Computed values

r2SCAN+rVV10 and r2SCAN gives Al5Sb3Se3 (Pmm2) a second-order elastic constant C44 of 20.6 GPa, a second-order elastic constant C55 of 30.3 GPa and a second-order elastic constant C66 of 10.9 GPa.
r²SCAN predicts that BaMg2Al2N4 (Cm) has a second-order elastic constant C44 of 103 GPa, a second-order elastic constant C55 of 106 GPa, a second-order elastic constant C66 of 108 GPa, a second-order elastic constant C15 of -14.8 GPa, a second-order elastic constant C25 of 0.0 GPa and a second-order elastic constant C35 of 10.1 GPa.
r²SCAN predicts that 24R-silicon carbide has a second-order elastic constant C11 of 523 GPa, a second-order elastic constant C12 of 110 GPa, a second-order elastic constant C13 of 52.2 GPa, a second-order elastic constant C33 of 576 GPa, a second-order elastic constant C44 of 176 GPa and a second-order elastic constant C14 of -14.1 GPa.
PBEsol+U predicts that melilite-type Eu2MnSi2O7 has a second-order elastic constant C11 of 140 GPa, a second-order elastic constant C12 of 82.4 GPa, a second-order elastic constant C13 of 57.9 GPa, a second-order elastic constant C33 of 133 GPa, a second-order elastic constant C44 of 33.0 GPa and a second-order elastic constant C66 of 45.1 GPa.
r2SCAN+rVV10 and r2SCAN predicts that MgGa2Te4 (I-4) has a second-order elastic constant C16 of 0.7 GPa.
r²SCAN gives RuAsP (Pmn21) a second-order elastic constant C44 of 161 GPa, a second-order elastic constant C55 of 169 GPa and a second-order elastic constant C66 of 88.8 GPa.
r2SCAN and PBEsol+U gives Sr6Fe(CN2)2N3 (P21212) a second-order elastic constant C11 of 122 GPa, a second-order elastic constant C12 of 45.2 GPa, a second-order elastic constant C13 of 36.8 GPa, a second-order elastic constant C22 of 101 GPa, a second-order elastic constant C23 of 36.4 GPa and a second-order elastic constant C33 of 99.1 GPa.
r²SCAN predicts that lithium hydrazinium fluoroberyllate (LiBeN2H5F4) (Pna21) has a second-order elastic constant C44 of 20.9 GPa, a second-order elastic constant C55 of 13.7 GPa and a second-order elastic constant C66 of 20.5 GPa.
r²SCAN predicts that Cd4Be3Si3O12Te (P-43n) has a second-order elastic constant C11 of 168 GPa, a second-order elastic constant C12 of 98.5 GPa and a second-order elastic constant C44 of 50.9 GPa.
r²SCAN gives MgBeS2 (I-42d) a second-order elastic constant C11 of 118 GPa, a second-order elastic constant C12 of 57.9 GPa, a second-order elastic constant C13 of 62.1 GPa, a second-order elastic constant C33 of 89.9 GPa, a second-order elastic constant C44 of 52.1 GPa and a second-order elastic constant C66 of 42.5 GPa.
r²SCAN gives WTe3O12 (P2) a second-order elastic constant C46 of -9.9 GPa.
r2SCAN+rVV10 and r2SCAN predicts that Ag2InGaTe2Se2 (C2) has a second-order elastic constant C11 of 77.8 GPa, a second-order elastic constant C12 of 44.6 GPa, a second-order elastic constant C13 of 32.2 GPa, a second-order elastic constant C22 of 59.7 GPa, a second-order elastic constant C23 of 45.1 GPa and a second-order elastic constant C33 of 74.4 GPa.
r2SCAN and HSE06 predicts that Cr2VS4 (Cm) has a second-order elastic constant C44 of 67.9 GPa, a second-order elastic constant C55 of 56.9 GPa, a second-order elastic constant C66 of 56.6 GPa, a second-order elastic constant C15 of -10.8 GPa, a second-order elastic constant C25 of 9.2 GPa and a second-order elastic constant C35 of 20.2 GPa.
r2SCAN+rVV10 and PBEsol+U predicts that ZnMnIn4S8 (Cm) has a second-order elastic constant C11 of 58.8 GPa, a second-order elastic constant C12 of 22.5 GPa, a second-order elastic constant C13 of 23.9 GPa, a second-order elastic constant C22 of 97.9 GPa, a second-order elastic constant C23 of 43.3 GPa and a second-order elastic constant C33 of 94.7 GPa.
r²SCAN predicts that La3WO6(BO3) (P63) has a second-order elastic constant C11 of 174 GPa, a second-order elastic constant C12 of 64.9 GPa, a second-order elastic constant C13 of 33.1 GPa, a second-order elastic constant C33 of 109 GPa and a second-order elastic constant C44 of 46.6 GPa.
r²SCAN predicts that Sr2ScGaO5 (Ima2) has a second-order elastic constant C44 of 67.8 GPa, a second-order elastic constant C55 of 51.5 GPa and a second-order elastic constant C66 of 65.2 GPa.